Rb3RhH6 [#225] | WC | atomic volume 16.0 A^3/atom
Au2Sn [#139] | LDA | E_f -0.10 eV/atom
KRhO2 [#227] | PBEsol | ε_s 10.8
HfTiSi [P4/nmm], +0.8% uniaxial strain along [110] | WC | N(E) within ~0.2 eV of E_F 0.839 states/eV per atom